Computed values

AuMgY (P-62m)
functional: GGA-PBE
volumetric mass density: 7.48 g/cm³
energy relative to competing phases: -56 meV/atom
cohesive energy per atom: 3.62 eV/atom
density of states at the Fermi level: 0.75 per eV per atom

Co3NiO8Tl (C2/m)
functional: r2SCAN+U
volumetric mass density: 6.24 g/cm³
energy relative to competing phases: 84 meV/atom